Calculated properties

Task: estimate the r2SCAN result for Ir4Ag3 [Fmmm].
Answer: cell volume per atom 15.5 Å3/atom

Task: estimate the r²SCAN+rVV10 result for HfRe2S3Se2Te [Cm].
Answer: cell volume per atom 20.7 Å3/atom

Q: What does HSE06 give for Sc6ReO12 [R-3]?
A: The cell volume per atom is 11.3 Å3/atom.

Task: estimate the r2SCAN result for Ca3AgIn2 [P4/mmm].
Answer: cell volume per atom 27.2 Å3/atom

Task: estimate the PET-OMAD-S (machine-learned potential) result for MgSb2 [Cmce].
Answer: cell volume per atom 27.8 Å3/atom

Task: estimate the PBEsol result for LaVNiP2 [I-4m2].
Answer: cell volume per atom 16.6 Å3/atom

Q: What does r2SCAN give for Sr2BiI [R-3m]?
A: The cell volume per atom is 41.4 Å3/atom.

Task: estimate the PBEsol result for Pb3Sn2S5 [C2/m] (remark: doubtful: it relaxed to a cell whose proportions differ from the given one's by over 8%).
Answer: cell volume per atom 24.9 Å3/atom

Task: estimate the HSE06 result for ZnCu3S4 [P-43m].
Answer: cell volume per atom 18.1 Å3/atom

Q: What does HSE06 give for Hf3PAs [Cmcm]?
A: The cell volume per atom is 19.4 Å3/atom.

Q: What does PBEsol give for LaIn6 [P4/nbm]?
A: The cell volume per atom is 26.1 Å3/atom.

Task: estimate the r²SCAN+SOC result for LiRaAgAs2 [I-4m2].
Answer: cell volume per atom 23.7 Å3/atom